Calculated properties

Formula; Symmetry; Case; Method; Remark; Result
zinc-blende GaAs; F-43m; Ga on As's site next to Si on As's site, charge +1, spin 1, about Cs symmetry, nucleus: Ga with 3 As at 2.42 to 2.45 Å and 1 Ga at 2.55 Å, 2.55 Å from the atom with the most spin, mean of 2 alike; HSE06 hybrid DFT; the ground state is unsure; "net spin on the atom (in its Voronoi cell) 0.181 electrons; net s spin on the atom (in its PAW sphere) 0.009 electrons; net p spin on the atom (in its PAW sphere) 0.135 electrons; net d spin on the atom (in its PAW sphere) 0.018 electrons"
4H-SiC; -; substitutional P on the Si site adjacent to substitutional vanadium on the Si site, 4H polytype, charge +1, spin 1/2, on the quasi-cubic site of Si and the quasi-cubic site of Si, about C1 symmetry, nucleus: P with 4 C at 1.78 to 1.82 Å, part of the defect, 3.12 Å from the atom with the most spin; PBEsol on HSE06 geometries; -; net spin on the atom (in its Voronoi cell) 0.015 electrons